formula; space group; case; functional; remark; surface energy [J/m²]
Mg6GeN2Se (110) surface; Fm-3m; -; r²SCAN; -; 1.08
Be8SnTe10 (100) surface; P222_1; -; r2SCAN+rVV10; -; 0.45
CaZr2N3 (10-12) surface; P-3m1; -; r²SCAN; -; 1.27
ZnSiSe3 (100) surface; I-42d; -; r2SCAN+rVV10; -; 0.66
L12 Fe3Pt (110) surface; Pm-3m; -; r²SCAN; -; 2.15
Sr6La2Al4O15 (010) surface; Cc; -; r²SCAN; -; 0.99
K3BaMg8Ga3F24 (110) surface; Pm-3m; -; r²SCAN; -; 0.66
Rh4Be3Al; Im-3m; (100) surface; r²SCAN; -; 2.44
CsK7Br2; R-3m; (0001) surface; r²SCAN; -; 0.11
LaFeGe2O7 (001) surface; P2_1/c; -; r2SCAN+U; -; 1.14
CuGaS2; Pna21; (110) surface; r²SCAN; may be polar; 0.61
Ni3MnO4 (100) surface; Pm-3m; -; r2SCAN+U; -; 0.97
Li3YSb2 (01-13) surface; P-3m1; -; r2SCAN+rVV10; -; 0.75
V2C (011) surface; Pnma; -; r²SCAN; -; 2.95
Ag2NbSbO6; R-3; (10-17) surface; r²SCAN; -; 1.07
ScTi2Ru3 (10-14) surface; P-3m1; -; r²SCAN; -; 2.72
Mg3N2 (0001) surface; R-3c; -; r²SCAN; -; 1.73
RbSbTeO6 (112) surface; Imma; -; r²SCAN; may be polar; 1.24
SmAcBe2O5 (31-1) surface; C2; -; r²SCAN; -; 1.23
Al7Sb9 (110) surface; F-43m; -; r2SCAN+rVV10; -; 0.57
Cs2SnH6; Fm-3m; (211) surface; r²SCAN; -; 0.11
(B3P4H16)(BF4); P1; (111) face; r2SCAN+rVV10; -; 0.16
Na4ScAs (001) surface; P4/nmm; -; r²SCAN; -; 0.23
RuB; P63/mmc; (11-23) surface; r²SCAN; -; 2.42
MnFeCo4GaSi (111) surface; P4/mmm; -; r²SCAN; -; 2.46
LaInBiAs (101) surface; P2_1/m; -; r2SCAN+rVV10; -; 0.71
CdTiN2; Pna21; (120) surface; r²SCAN; -; 1.63
Tl2GaGe2Si2BO12 (011) surface; C2/c; -; r²SCAN; -; 0.81
ScHf4MoTc2O (113) surface; P4/mmm; -; r²SCAN; perhaps lowered by a distortion; 2.45
Cu2In3Sn (001) surface; Fmm2; -; r²SCAN; -; 0.59
Sr4Al6WO16 (100) surface; I-4; -; r²SCAN; perhaps lowered by a distortion; 1.42
Pd2Pt (012) surface; Immm; -; r2SCAN+rVV10; -; 2.09